CsCdBi in P4/nmm was studied in r2SCAN+rVV10, where its net magnetic moment μ equals 0.0 μ_B/atom.
Within G0W0@r2SCAN (with r2SCAN's spin-orbit coupling added), BaIn2P2 in P21/m is found to have a calculated direct QP gap (G₀W₀+SOC) of 1.02 eV and a calculated direct QP gap minus fundamental QP gap (G_0W_0, SOC included) of 0.00 eV.
The (210) surface plane of NbCuSi in Pnma was studied in DFT-r2SCAN, where its surface formation energy equals 2.0 J m⁻².
Measurements on Ru2Ge3 (orthorhombic Ru2Ge3 type, Pbcn) find a density of 9.23 g/cm³ (X-ray density). Ru<sub>2</sub>Ge<sub>3</sub> in P-4c2 was studied in DFT-r2SCAN, where its ρ<sub>calc</sub> equals 9.14 g/cm³, its energy above the lowest-energy combination of other phases equals 6 meV/atom and its crystal binding energy relative to isolated atoms equals 5.17 eV/atom.